Simulation summary

## BaCoO2 (P3121)
r2SCAN results
largest local moment: 2.22 Bohr magnetons
magnetization: 0.00 T
ferromagnetic stabilization energy relative to the lowest competing magnetic order: -125 meV per magnetic atom

## L12 Fe₃Au
r2SCAN results
largest local moment: 3.02 Bohr magnetons
magnetization: 1.89 T
magnitude of the spin polarisation P at the Fermi energy: 75 %
ferromagnetic stabilization energy relative to the lowest competing magnetic order: 150 meV per magnetic atom

## Mg₃NiO₄ (I4/mmm)
r2SCAN+U results
largest local moment: 1.66 Bohr magnetons
magnetization: 0.00 T
ferromagnetic stabilization energy relative to the lowest competing magnetic order: -93 meV per magnetic atom

## Sc3Ga (P63/mmc)
r2SCAN results
largest local moment: 0.44 Bohr magnetons
magnetization: 0.25 T
magnitude of the spin polarisation P at the Fermi energy: 73 %
ferromagnetic stabilization energy relative to the lowest competing magnetic order: 12 meV per magnetic atom

## Ba₃Ir₂O₇ (I4/mmm)
r2SCAN results
largest local moment: 0.36 Bohr magnetons
magnetization: 0.00 T
magnitude of the spin polarisation P at the Fermi energy: 0.00 %
ferromagnetic stabilization energy relative to the lowest competing magnetic order: -6 meV per magnetic atom

## SmCrTeO₆ (P3̄1c)
HSE06 results
remark: 4f moments left out
largest local moment: 2.45 Bohr magnetons
magnetization: 0.00 T
ferromagnetic stabilization energy relative to the lowest competing magnetic order: -4 meV per magnetic atom

## CrCoIr₂ (Pmmn)
r2SCAN results
largest local moment: 2.18 Bohr magnetons
magnetization: 0.15 T
magnitude of the spin polarisation P at the Fermi energy: 41 %

## Mn₇GaN₂ (P4/mmm)
r2SCAN results
remark: the magnetic order is undecided
largest local moment: 4.20 Bohr magnetons
magnetization: 0.92 T
magnitude of the spin polarisation P at the Fermi energy: 45 %
ferromagnetic stabilization energy relative to the lowest competing magnetic order: -96 meV per magnetic atom
experimental value: Mn3.5Ga0.5N (alloy, perovskite, Pm-3m): saturation moment per atom 0.143 μB (0 K)

## La2Mn2O3S2 (I4/mmm)
r2SCAN results
largest local moment: 3.90 Bohr magnetons
magnetization: 0.00 T
ferromagnetic stabilization energy relative to the lowest competing magnetic order: -178 meV per magnetic atom

## V₄O₅(PO₄)₂ (P1)
r2SCAN+U results
largest local moment: 0.82 Bohr magnetons
magnetization: 0.23 T
ferromagnetic stabilization energy relative to the lowest competing magnetic order: 2 meV per magnetic atom

## Sm₃Mg₂Al (P4/mmm)
r2SCAN results
remark: 4f moments left out; the magnetic order is undecided
largest local moment: 0.17 Bohr magnetons
magnetization: 0.00 T
magnitude of the spin polarisation P at the Fermi energy: 0.00 %
ferromagnetic stabilization energy relative to the lowest competing magnetic order: -3 meV per magnetic atom

## V₃CSb (Cmcm)
r2SCAN results
largest local moment: 0.73 Bohr magnetons
magnetization: 0.00 T
magnitude of the spin polarisation P at the Fermi energy: 0.00 %
ferromagnetic stabilization energy relative to the lowest competing magnetic order: -9 meV per magnetic atom

## YMnSi (P4/nmm)
r2SCAN results
largest local moment: 3.60 Bohr magnetons
magnetization: 0.00 T
magnitude of the spin polarisation P at the Fermi energy: 0.00 %
ferromagnetic stabilization energy relative to the lowest competing magnetic order: -162 meV per magnetic atom

## CaV₂O₅ (Pmmn)
r2SCANh results
largest local moment: 0.71 Bohr magnetons
magnetization: 0.00 T
ferromagnetic stabilization energy relative to the lowest competing magnetic order: -15 meV per magnetic atom

## SrMn₄O₈ (C2/m)
HSE06 results
largest local moment: 3.29 Bohr magnetons
magnetization: 0.00 T
ferromagnetic stabilization energy relative to the lowest competing magnetic order: -5 meV per magnetic atom

## copper(II) iodate (Cu(IO₃)₂) (P2₁/m)
r2SCAN+rVV10 results
remark: the magnetic order is undecided
largest local moment: 0.69 Bohr magnetons
magnetization: 0.09 T
ferromagnetic stabilization energy relative to the lowest competing magnetic order: 0.0 meV per magnetic atom